Computed values

According to rev-vdW-DF2, an ordered monolayer of the carboxylic acid C7H5F9O2 (R-COOH → RCOO* + H*, R = 1H,1H,2H,2H-perfluorohexyl, H* on a surface anion) on pristine m-HfO2(001) (remark: this kind of calculation missed its lab check; at one density or more, includes a rearrangement of the surface) has a grafting density σ with minimum energy per molecule (σ = 1.9, 2.53 or 3.79) of 1.90 molecules/nm². At the r²SCAN ΔSCF on r²SCAN+rVV10 geometries level, a surface Ti atom (bonded to 7 Si, and to C of the adsorbate; level with the adsorbate-free surface's top heavy atom) beside intact adsorbed BMe3 on pristine (001) facet of C54-type TiSi2 (coverage 0.64 per nm²) (remark: its lab check passed, but had no case like this; the thin slab distorts; the surface is metastable, as it has a lower form; its calibration, in a metal, may not carry over; a bond of the surface opens) shows a BE(Ti 2p3/2) relative to the Fermi edge with single-line experimental calibration of 453.96 eV. According to r2SCAN, the O interstitial near the amorphous Al2O3/bixbyite In2O3(001) interface (2.7 Å into the amorphous Al2O3 from interface 2, bonded to 1 Al + 1 In + 1 O at charge +2, bonded to 3 Al at charge -2, Fermi level at the VBM of bixbyite In2O3, against O2 molecules) (remark: one site in one model; not converged with the cell's size; its depth differs with its charge; not checked against measurements) has a formation energy for a defect charge of +2 of -0.33 eV. At the r²SCAN ΔSCF on HSE06 geometries level, an Al atom (bonded to 3 N at 1.87 to 1.89 Å and 1 S at 2.24 Å; bonded to the added S; 1.7 Å into the Al0.25Ga0.75N from the interface at the N face (000-1) of Al0.25Ga0.75N) at an N dangling bond (backed by two Ga and one Al) with S in place of the N (charge 0; 0.6 Å into the Al0.25Ga0.75N from the interface at the N face (000-1) of Al0.25Ga0.75N) in a stack of Al2O3 on Al0.25Ga0.75N(0001) (remark: atoms' shifts narrowly missed their lab check; one small model of the interface; the glass has partly ordered; the frozen core made Al's shifts 12% off in test molecules) shows an Al 2p CLS vs. the mean BE in the defect-free Al0.25Ga0.75N interior of 0.19 eV. According to r2SCAN, an O atom (bonded to 2 Ga and 2 Zn; 3.08 Å from the defect) at an O vacancy with one H 3.6 Å away (charge -1; as H on metal; the missing O was bonded to 2 Ga and 1 Zn; the metals nearest to the vacant site are Ga at 1.5 Å, Ga at 1.6 Å, Zn at 2.1 Å, Ga at 3.2 Å and Ga at 3.2 Å) in amorphous Ga-Zn-O with Ga:Zn = 2:1 (remark: such values missed their lab check; a learned potential made the glass; metals trap two of the electrons; includes a lasting rearrangement of the glass) has a ¹⁷O quadrupole coupling C_Q (eQV_zz/h) of -2.99 MHz and an EFG tensor asymmetry of 0.86. According to PBEsol, polar orthorhombic (Pca21) Hf0.5Zr0.5O2 with Ba on 3.12% of the cation sites and compensating vacancies on 1.56% of the O sites ((001) film at -1% biaxial strain, one quasi-random Zr16Hf15BaO63 cell, lowest unconstrained path found for polarization reversal in 32 formula units) (remark: not checked against measurements) has a barrier height for polarization switching of 30.9 meV per formula unit. At the rev-vdW-DF2 level, an ordered monolayer of C6H6O (R-OH → RO* + ½ H2, R = phenyl) on bare (110)-oriented molybdenum surface (4.09 molecules per nm², 2 per cell) (remark: not checked against measurements; a ring has leant over, and binds through its carbons) shows a monolayer formation energy per molecule from the uncoated substrate and the vapor (negative values favorable) of -2.12 eV and an areal reaction energy ΔE/A (uncoated surface and gas as reference, ΔE < 0 favorable) of -8.7 eV/nm². According to PBEsol on rescaled r²SCAN geometries, an unsupported (001) film with a thickness of 2.95 nm, made of NbAs (I4_1md) (20 atomic layers, unlike faces with the top one Nb-terminated, with 8.3 H atoms/nm² adsorbed in an ordered layer on the top face) (remark: functionals differ widely on its moments) has a density of states at the Fermi energy per conductor atom of 0.281 states/(eV atom). According to r2SCAN, Ti substituting for Ir at the (110) antiphase boundary in AlIr (Pm-3m) (with a shift of 1/2[1-11], after sliding sideways from the ideal structure) (remark: not checked against measurements; the reference site may not be converged; the guest's magnetic state differs between sites) has a segregation energy at the site closest to the fault plane (negative = bound) of -0.749 eV. At the PBEsol on r²SCAN geometries level, Mn impurity in ZrSi2 (Cmcm) (rich limits set by the pure elements or spontaneous vacancies, ignoring other compounds) (remark: not checked against measurements) shows an equilibrium activation energy for diffusion by the interstitial mechanism, relative to its most stable site (Zr-rich limit) of 4.03 eV and an equilibrium activation energy for diffusion by the interstitial mechanism, relative to its most stable site (Si-rich limit) of 4.03 eV. At the r²SCAN on r²SCAN+rVV10 geometries level, reacted SF4 (split into CH3F3S (with CH3 from the slab, with no bond to the surface) and F (on Si)) on SiO2(101) (α-cristobalite, OSiMe3: 2.4 nm⁻², OH: 2.4 nm⁻²) (coverage 0.61 per nm²) (remark: one of several forms of this termination; other products may be lower) shows an adsorbate-induced vacuum level shift relative to the adsorbate-free surface of 0.50 eV. According to RPBE//rev-vdW-DF2, SiCl4* → SiCl3* + Cl* on Si-terminated tetragonal WSi2(112) with 4.8 Cl/nm² preadsorbed (1.24 nm² cell) (remark: the surface itself rearranges; the layer rearranges into a higher form than its reference, and a lower one may exist; the barrier may be too high, as the path starts above the reactants' lowest state) has a reverse activation barrier from the separately adsorbed products of 1.69 eV. According to r2SCAN, V_Ga + H near the Al2O3/GaN(0001) interface (0.8 Å into the GaN from interface 1, the Ga face, (0001), of GaN against Al2O3) (remark: one site in one model; a metastable level in HSE06; a broken-symmetry spin state; the same calculation in HSE06 missed its lab check) has a Fermi level position above the GaN VBM where the stable charge state changes between 0 and -1 of 0.56 eV. According to r²SCAN+rVV10, the etch step (*NH)2(*O)Si(OH) + H2O(g) → (*NH)(*O)Si(OH)2 + *NH2 (H2O breaking the Si-N back bond, with a neighbouring group of the surface as the proton's relay) on amorphous Si2N2O terminated with 1.7 NH2, 3.4 OH and 3.4 NH groups per nm² (at the Si that starts bonded to O at 1.62, O at 1.66, N at 1.70 and N at 1.73 Å, whose 1.73 Å bond breaks, 1.18 nm² cell) (remark: its edge-sharing tetrahedra may be unusually reactive; one patch of a glass that a learned potential made; one site of one small amorphous model; the surface is metastable, as it has a lower form) has a vibrational zero-point correction to the product energy with respect to the infinitely separated reactants of 0.11 eV. According to HSE06 on r²SCAN+rVV10 geometries, a bilayer of ZrSSe (S-Zr-Se from the bottom) on ZrSSe (Se-Zr-S from the bottom) in AcB CbA stacking (sites lettered from the bottom, anions in capitals) (remark: not checked against measurements) has a calculated band gap of 1.28 eV. At the ωB97M-V/SMD//B3LYP-D4 level, the aqueous cleavage of the Sn-O bond of Sn(OH)3-OSn(OH)2CH3 (a cluster model of a tin-oxo resist) by acid hydrolysis with H3O⁺ (3 further explicit waters, etchant at 1 mol/L, hydrolysis) (remark: this method missed its lab check; the metal has fewer neighbors than in many solids, so may react far more easily than its film; the metal may hold too few waters; ωB97M-V's barriers on metals are below measured ones; forms with a further bridge, which can be much lower, were left out) shows an in vacuo electronic energy contribution to the free energy of activation at 25 °C of -41.1 kJ mol⁻¹, a continuum solvation contribution to ΔG‡ at 25 °C of 72.0 kJ mol⁻¹, a ZPE part of the Gibbs barrier (25 °C) of 0.2 kJ mol⁻¹, a finite-temperature enthalpy correction to the Gibbs free energy barrier (without ZPVE) at 25 °C of -4.4 kJ mol⁻¹ and an entropic contribution (−TΔS‡) to the Gibbs free energy of activation at 25 °C of 8.3 kJ mol⁻¹. According to r2SCAN, an unsupported (110) film with a thickness of 4.8 nm, made of Al2Cu (I4/mcm) (45 atomic layers, both faces Al-terminated and cut 1.35 Å above the next Al layer, 300 K, current along [001], by projection on atomic spheres) has a relative contribution of atomic layer 31 from the top (copper) to the ballistic conductance of 5.0 %, a relative contribution of atomic layer 32 from the top (aluminum) to the ballistic conductance of 1.0 %, a relative contribution of atomic layer 33 from the top (aluminum) to the ballistic conductance of 2.0 %, a relative contribution of atomic layer 34 from the top (aluminum) to the ballistic conductance of 1.0 %, a relative contribution of atomic layer 35 from the top (copper) to the ballistic conductance of 5.0 % and a relative contribution of atomic layer 36 from the top (aluminum) to the ballistic conductance of 1.0 %. According to r²SCAN with HSE06 band edges, interstitial Cr (Cr_{i}) in Si2CN4 (Aea2) (with chemical potentials relative to the elements of -1.75 eV for Cr) (remark: a lower state may be missing; the host itself is unstable; the chemical potentials are unsure; an unsure finite-size correction; not checked against measurements) has a formation energy in the +3 charge state with the Fermi level at the valence band maximum of -1.43 eV, a formation energy in the +2 charge state with the Fermi level at the valence band maximum of -1.38 eV, a formation energy in the -3 charge state with the Fermi level at the valence band maximum of 17.76 eV and a formation energy in the -4 charge state with the Fermi level at the valence band maximum of 23.43 eV. At the ωB97M-V//r²SCAN+rVV10 level, the reaction H* + H* → H2(g) (recombinative desorption) at two bonded surface atoms (Ga-H and Sb-H) on otherwise clean GaSb(110) surface (1.58 nm² cell) (remark: not checked against measurements) shows an energy change of reaction, final state = separated products of 0.08 eV, an energy change of reaction up to the adsorbed products of -0.03 eV and an E_des of the gaseous product of 0.11 eV. According to ωB97M-V/C-PCM//B3LYP-D4, the wet-chemical oxidation of the Si-C bond in a SiOCH low-k dielectric (Si(OSiH3)2(OH)-CH3 cluster) by aqueous H2O2 (3 further explicit waters, etchant at 1 mol/L, multistep oxidation) (remark: this method missed its lab check; probably too high, as this functional overestimates saddles with a long O-O bond) has a free energy of the second transition state with respect to the isolated reactants, C–O bond making, Si–C bond breaking, O–O bond breaking and H transfer, 25 °C of 175.8 kJ mol⁻¹. At the RPBE//rev-vdW-DF2 level, the reaction NiCp(NO)* → Ni(NO)* + (Cp)* on Al/Ni-terminated NiAl(110) precovered with 6.4 CH3 per nm² (0.94 nm² cell) (remark: a lower path may have been missed; only an estimate, as no saddle converged; the reactant is unbound in this method, so this means little) shows an E_a from the adsorbed reactant of 1.84 eV. According to BEEF-vdW + harmonic transition-state theory on rescaled rev-vdW-DF2 geometries and vibrations, P out-diffusion at Si-terminated IrSi(011) (axes b < a < c, 1.3 P atoms/nm², from its most stable site up to 2.15 Å deep to that on the surface) (remark: not checked against measurements; a host atom moved far off its site; metastable, as a structure with a displaced host atom lies over 1 eV lower; a lower route may have been missed; the saddle leads to a state with a displaced host atom) has a log10 of the rate coefficient in 1/s at 200 °C of 10.6, a log10 of the rate coefficient in 1/s at 300 °C of 11.0 and a log10 of the rate coefficient in 1/s at 400 °C of 11.3. According to HSE06 on r²SCAN+rVV10 geometries, Hf0.5Zr0.5O2 in the tetragonal P42/nmc phase with 3.12% strontium and 3.12% tungsten substitution on the cation sublattice (stress-free, one quasi-random Hf15Zr15SrWO64 cell) (remark: not checked against measurements) has an offset of the highest occupied level from that of the polar Pca2_1 phase, aligned at the anions of -0.16 eV and a conduction-band offset relative to the polar Pca21 phase (anion-aligned) of 0.26 eV. At the PBEsol level, P diffusion along the coincidence interface of Ru(0001) with O-terminated α-quartz SiO2(0001) (matched at 13:4 surface cells, rotated by 13.9°, SiO2 strained by -0.9% and -0.9%) (remark: the same calculation in r2SCAN missed its lab check; an idealized interface) shows a segregation energy from the Ru lattice interior, most stable bulk site as reference (negative = stable segregation) of -1.86 eV. According to r2SCAN, a Zn atom (bonded to 4 O; 3.31 Å from the defect) at interstitial H (charge -1; as H on metal; nearest metals Zn at 1.6 Å, Zn at 1.8 Å, Ga at 2.5 Å, Zn at 3.1 Å and Zn at 3.3 Å) in amorphous phase of In-Ga-Zn-O with 1:3:6 cation stoichiometry (remark: such values missed their lab check; a learned potential made the glass; usually not the lowest form at this charge) has a QCC C_Q for Zn-67 of 18.5 MHz and an EFG tensor asymmetry of 0.59. At the optB88-vdW//rev-vdW-DF2 level, CH3CH2OH adsorbed on Ru(0001) precovered with 1.9 (MeCp) per nm² (1.59 nm² cell) (remark: the same calculation in rev-vdW-DF2 missed its lab check on clean surfaces) shows an adsorption energy, with more negative values meaning stronger binding of -0.82 eV. At the r²SCAN+rVV10 level, a surface O atom (bonded to Ge, and to Ga of the adsorbate; level with the adsorbate-free surface's top heavy atom) beside the adsorbed product of the step O-H* + GaMe3 → O-GaMe2* + CH4 on dimerized Ge(100) (2×1) fully covered by OH/H pairs, one per dimer, with the OH groups in line along one side of the row (coverage 0.78 per nm²) (remark: the product may have lower forms) shows a length of the O–Ge bond of 1.74 Å and an O(surface)-Ga(adsorbate) bond distance of 1.86 Å. At the r²SCAN ΔSCF on r²SCAN+rVV10 geometries level, a Cl atom (bonded to Si of the surface; Cl-surface Si 2.06 Å) of reacted Cl2 (split into 2 × Cl (on Si)) on Si0.5Ge0.5(100)-(2×1):Cl with one Cl per dimer atom (coverage 0.82 per nm²) (remark: not checked against measurements; one random arrangement of the alloy; other products may be lower) shows a Cl 2p3/2 binding energy shift relative to Cl bonded to Cl in gas-phase Cl2 of -3.17 eV, a Cl 2p3/2 initial-state shift vs Cl bound to Cl in gaseous Cl2 of -0.53 eV and a core-hole relaxation part of ΔE_B(Cl 2p3/2) w.r.t. Cl bound to a neighbouring Cl in gas-phase Cl2 of -2.64 eV. At the r²SCAN+rVV10//rev-vdW-DF2 level, Al(EtCp)Cl2 adsorbed on Al-terminated Ni2Al3(10-11) (remark: the same calculation in rev-vdW-DF2 missed its lab check on binding energies) shows a harmonic free energy of adsorption at 10 Pa and 200 °C of -1.18 eV, a harmonic free energy of adsorption at 10 Pa and 300 °C of -0.91 eV and a harmonic free energy of adsorption at 10 Pa and 400 °C of -0.65 eV. According to HISS + one-dimensional multiphonon theory with HSE06 coupling, the complex formed by an Al monovacancy and a substitutional Mg impurity at the Al site (V_{Al}–Mg_{Al}) in 2H-AlN (net spin 2 μB at charge +2 and 1 μB at charge +1, in a metastable form at charge +1) (remark: the same atoms are lower as another defect; one charge is never the lowest (negative U); from an extrapolated curve; such values missed their lab check badly, and real capture can be far faster) has a direct non-radiative multiphonon capture cross-section for holes at 300 K, defect initially in charge state +1 of 2.3e-18 cm². According to HSE06, a regular O atom near the interface of SiO2 on Si0.5Ge0.5(001) strained to Si (0.1 Å into the Si0.5Ge0.5 from interface 2, total charge +1, reaction: H in a bond of the channel → H on the interface's O) (remark: one path at one site in one model; more than one step, with one saddle converged; not checked against measurements) has an energy barrier from the initial state to the transition state of 1.57 eV and a back-reaction barrier, E_b,rev of 1.61 eV. According to PBEsol on r²SCAN+rVV10 geometries, a free-standing Hf0.5Zr0.5O2 slab (parent phase: monoclinic P21/c, orientation: (-111), cation layers: 6) (Hf and Zr in alternate planes, with 2 H2O taken up on each face, doped with 1 Ti for Hf per 44 Å² cell, dopants in the second cation layer at the face with the higher vacuum level before doping) (remark: not checked against measurements; sensitive to the arrangement of H) has a change with doping in E_vac(high) − E_vac(low), with high and low denoting the faces as ranked before doping of 0.17 eV.